compound, symmetry, functional, result
tetragonal KBaNb₂O₆ (potassium barium niobium oxide), P4/mmm, r²SCAN, phonon-limited resistivity at 300 K along the best direction 19.85 μΩ cm; ratio of the highest to the lowest resistivity by direction 1.11; phonon-limited resistivity at 77 K by Ziman's formula in r2SCAN 1.01 μΩ cm; rise of the phonon-limited resistivity with temperature at 300 K in r2SCAN 0.486 % per K; Drude lifetime of the electrons at 300 K in r2SCAN 17.3 fs; plasma energy in r2SCAN 3.71 eV
tetragonal LuCu₂Si₂ (lutetium copper silicide), I4/mmm, GGA-PBEsol, phonon-limited resistivity at 300 K along the best direction 9.24 μΩ cm; ratio of the highest to the lowest resistivity by direction 1.09; resistivity at 300 K of a square wire 8 nm wide 30.8 μΩ cm
CaZr2N3, Immm, GGA-PBEsol, phonon-limited resistivity at 300 K along the best direction 21.91 μΩ cm; ratio of the highest to the lowest resistivity by direction 1.11; phonon-limited resistivity at 77 K by Ziman's formula 1.49 μΩ cm; rise of the phonon-limited resistivity with temperature at 300 K 0.46 % per K; Drude lifetime of the electrons at 300 K 8.5 fs; plasma energy in PBEsol 5.04 eV
hexagonal intermetallic Ni₃InGa₂, P6/mmm, GGA-PBEsol, phonon-limited resistivity at 300 K along the best direction 3.76 μΩ cm; ratio of the highest to the lowest resistivity by direction 7.03; phonon-limited resistivity at 77 K by Ziman's formula 1.40 μΩ cm; rise of the phonon-limited resistivity with temperature at 300 K 0.36 % per K; Drude lifetime of the electrons at 300 K 18.8 fs; plasma energy in PBEsol 5.44 eV